DFT results

compound; symmetry; system; theory; remark; result
CdCl2-type nickel diiodide; -; nanosheet, 4 layers; PBE+D3(BJ); not the ground state; ionization energy 5.08 eV
ZnMg₅O₆; Amm2, #38; neutral oxygen vacancy (V(O)) (site 5 of 6), 48-atom cell; B3LYP; -; "calculated widest gap near the Fermi level 3.439 eV; calculated gap between filled and empty levels 3.439 eV"
Ta₂AgLiO₆; R3, #146; neutral tantalum vacancy (V(Ta)) (site 1 of 2), 40-atom cell, from the pure elements; vdW-DF-cx; doubtful: it includes the strain energy of another functional's geometry; defect formation energy 13.80 eV
Ga2PAs; P3m1; (11-20) surface, 5.9 Å film; HSE06@PBE; -; electron affinity 4.31 eV